Simulation summary

ScSe2 [C2/m, #12]; r2SCAN; electron-phonon coupling λ with 0.05 electrons per atom in r2SCAN: 0.25; logarithmic mean energy of the phonons that couple with 0.05 electrons per atom in r2SCAN: 18.4 meV; superconducting temperature by anisotropic theory with 0.05 electrons per atom in r2SCAN: 0.0 K; superconducting temperature with 0.05 electrons per atom in r2SCAN: 0.0 K
WMoSe2S2 [Pmma, #51]; r2SCAN; electron-phonon coupling λ with 0.05 electrons per atom in r2SCAN: 0.31; logarithmic mean energy of the phonons that couple with 0.05 electrons per atom in r2SCAN: 19.2 meV; superconducting temperature by anisotropic theory with 0.05 electrons per atom in r2SCAN: 0.1 K; superconducting temperature with 0.05 electrons per atom in r2SCAN: 0.1 K